Calculated properties

| crystal | symmetry | observed | functional | shear modulus μ [GPa] | Young's modulus E [GPa] |
|---|---|---|---|---|---|
| LaCoSi | P213 | - | DFT-PBE | 26.8 | 73 |
| half-Heusler titanium cobalt antimonide | - | Young's modulus 196 GPa (half-Heusler, polycrystal, spark plasma sintered, PEM) | DFT-PBE | 76 | 193 |